Computed values

Compound; System; Method; Remark; Ta 4f7/2 BE shift from the substrate signal [eV]
TaN(100) (cubic, clean, distorted); "surface Ta atom (bonded to 3 N, and to N and F of the adsorbate; 0.3 Å above the adsorbate-free surface's top heavy atom) beside reacted NF3 (split into N (on Ta) and 3 × F (on Ta)), 0.65 nm⁻² coverage"; PBEsol ΔSCF on r2SCAN+rVV10 geometries; "its lab check passed, but had no case like this; the thin slab distorts; the surface is metastable, as it has a lower form; the slab is probably too thin, so it may be 0.4 eV off; other products may be lower"; 0.70